First-principles data

| Crystal | Case | Method | Remark | Result |
|---|---|---|---|---|
| amorphous gallium zinc oxide with an atomic Ga:Zn ratio of 2:1 | 13 O atoms (those within 4 Å of the defect) at an O vacancy (charge +2; the missing O was bonded to 2 Ga and 1 Zn; nearest metals Ga at 2.0 Å, Ga at 2.3 Å, Zn at 2.5 Å, Ga at 3.1 Å and Ga at 3.4 Å) | r²SCAN | not checked against measurements; a learned potential made the glass; includes a lasting rearrangement of the glass; without the cell's charged background, about 0.2 eV higher per unit of positive charge | average O 1s XPS binding-energy shift (initial-state approximation, referenced to the same atoms without the defect) 0.21 eV |
| bilayer of a-HfO2 on top of a-In3GaZn2O8 | model's 36 O atoms bonded to three Hf in the amorphous HfO2 in a stack | PBEsol on HSE06 geometries | atoms' shifts narrowly missed their lab check; one small model of the interface | mean initial-state O 1s binding energy shift relative to the average in the amorphous HfO2 interior 0.00 eV; minimum initial-state O 1s core-level shift relative to the mean line inside the amorphous HfO2 -0.84 eV; highest initial-state O 1s CLS from the average line in the interior of the amorphous HfO2 0.30 eV |